| Formula | Symmetry | Theory | Remark | Total magnetic moment per atom [μB per atom] | expt. |
|---|---|---|---|---|---|
| Bi4Te5Se | No. 12 | r2SCAN+rVV10 | - | 0.00 | - |
| Ag2ZnSnTe4 | I-4 | HSE06 | - | 0.00 | - |
| ThHf4N6 | No. 63 | r2SCAN+rVV10 | - | 0.00 | - |
| BaPdS2 | No. 63 | r2SCAN+U | - | 0.00 | - |
| pyrite-type CdO2 | - | PBE0 | - | 0.00 | - |
| NaZn(SO4)F | No. 15 | r2SCAN+rVV10 | - | 0.00 | - |
| GdMn3V4O12 | No. 204 | r2SCAN | the magnetic order is undecided | 0.65 | - |
| LiSn4Se5 | No. 87 | r2SCAN+rVV10 | - | 0.00 | - |
| RbAgHfSe3 | No. 63 | r2SCAN | - | 0.00 | - |
| tetragonal BaO2 | - | r2SCAN+rVV10 | - | 0.00 | - |
| Sc3S4 | No. 139 | r2SCAN | - | 0.00 | - |
| Sc5Pd4Si6 | No. 71 | r2SCAN+rVV10 | - | 0.00 | - |
| Li6MgIn2 | Pnnm | r2SCAN | - | 0.00 | - |
| Pr4SnBi2 | No. 122 | r2SCAN+rVV10 | 4f moments left out; the magnetic order is undecided | 0.25 | - |
| B4 ZnO | - | HSEsol | - | 0.00 | ZnO (P63mc): saturation moment per atom = 0.0045 μB (298 K, defect-induced magnetism, 480 nm thick film, maximum versus thickness; bulk is diamagnetic, SQUID magnetometry) |
| In3Te2Se2 | No. 12 | rev-vdW-DF2 | - | 0.00 | - |
| SrAl2O4 | No. 11 | r2SCAN | - | 0.00 | - |
| NpPd7 | No. 225 | PBEsol | - | 0.34 | - |
| CeCd(PO4)2 | No. 119 | r2SCAN+rVV10 | - | 0.00 | - |
| BiSc3Te2 | P-3m1 | r2SCAN+rVV10 | - | 0.00 | - |
| Hf6O2N | No. 162 | r2SCAN | - | 0.00 | - |
| KBi5S8 | No. 8 | r2SCAN+rVV10 | - | 0.00 | - |
| hexagonal Sm(OH)3 | - | HSE06+D3 | 4f moments left out | 0.00 | - |
| BiZrRuO6 | No. 149 | r2SCAN | - | 0.00 | - |